Calculated properties

1. Pb3Sn3S2Se4 (P-3m1, trigonal), +1.5% uniaxial strain along [1-100]: PET-OMAD-S (machine-learned potential) strain energy per atom 0.739 meV per atom, tension-positive uniaxial stress 0.604 GPa
2. Co2Sn3Pb (Fmm2, orthorhombic), at 6 GPa: r2SCAN meta-GGA minimum optical phonon frequency ω_min at the Γ point (imaginary modes negative) 99.56 cm-1
3. TaSb2N3 (P4/mmm, tetragonal): WC computed VBM–CBM gap 0.00 eV
4. YInGe2O7 (C2, monoclinic), +2% biaxial strain in the (001) plane: r2SCAN meta-GGA V/N 13.6 Å³/atom
5. SiSn (I2_12_12_1, orthorhombic): PET-OMAD-S (machine-learned potential) shear modulus (VRH average) 26.96 GPa, E_Hill 70.07 GPa, Poisson's ratio (Hill) 0.300, calculated Vickers hardness (empirical relation) 4.070 GPa, polycrystalline longitudinal sound velocity 4.533 km s⁻¹, S-wave velocity of the polycrystalline material 2.424 km s⁻¹
6. IrCuZnSn (I-4m2, tetragonal): PET-OMAD-S (machine-learned potential) minimum optical phonon frequency ω_min at the Γ point (imaginary modes negative) 99.24 cm-1
7. SnWMoTe6 (Cm, monoclinic): mTASK electronic DOS in a window of about ±0.2 eV centered on the Fermi energy 0.277 states/eV per atom
8. rock-salt YN (Fm-3m), +1.5% biaxial strain in the (001) plane: r2SCAN meta-GGA strain energy per atom 7.341 meV per atom, ⟨σ∥⟩ (tension positive) 5.143 GPa
9. Ti3In (P4/mmm, tetragonal): HSEsol+SOC computed VBM–CBM gap 0.00 eV
10. MoCu6Al (P4/mmm, tetragonal), on the lattice of MoNi6Al: r2SCAN meta-GGA electronic DOS in a window of about ±0.2 eV centered on the Fermi energy 0.617 states/eV per atom
11. KYSeS (C2/m, monoclinic): r2SCAN meta-GGA ⟨ε∞⟩ 4.624, mean long-wavelength refractive index 2.150
12. In3GaSe2S2 (R3m, rhombohedral): HSE06+D3(BJ) computed VBM–CBM gap 1.50 eV